DFT results

crystal	case	theory	remark	result
a-SiO₂ with a surface OH coverage of 4.1 per nm²	reaction [C2H2N3]* + Ru(EtCp)2 → EtCp* + [C2H2N3]Ru(EtCp) (Ru(EtCp)2 = bis(ethylcyclopentadienyl)ruthenium) at a full inhibitor layer of 1,2,4-triazole (bound by triazole + OH* → C2H2N3* + H2O; 3.4 per nm²), less one molecule per cell,, slab cell with a surface area of 1.45 nm²	HSE06-D3(BJ)//r2SCAN+rVV10	not checked against measurements; one patch of a glass that a learned potential made; the slab has a lower form	reaction energy (from the separated reactants to the separated products) 2.60 eV
clean (110) facet of W	reaction [S]* + Hf(OtBu)4 → OtBu* + [S]Hf(OtBu)3* (Hf(OtBu)4 = tetrakis(tert-butoxo)hafnium) at a full inhibitor layer of butanethiol (bound by BuSH → C4H9* + S* + ½ H2; 2.7 per nm²), less one molecule per cell,, slab cell with a surface area of 1.48 nm²	optB88-vdW//r2SCAN+rVV10	not checked against measurements	reaction energy (from the separated reactants to the adsorbed products) -0.71 eV